Compound; Symmetry; Functional; Remark; Formation energy per atom [eV/atom]; measured
WO3; Pm-3m; DFT (PBEsol); doubtful: it includes the strain energy of another functional's geometry; -2.19; formation enthalpy = -843 kJ/mol (ReO3 type)